LDA run on (11-20) Zr3VIn2C2 surface in P3m1, 4.9 Å film finished: theoretical band gap = 0.0 eV